Computed values

* Cd primary knock-on atom in GaP strained by −1%: PBEsol with the dimer method energy barrier to the displaced atom's return 0.345 eV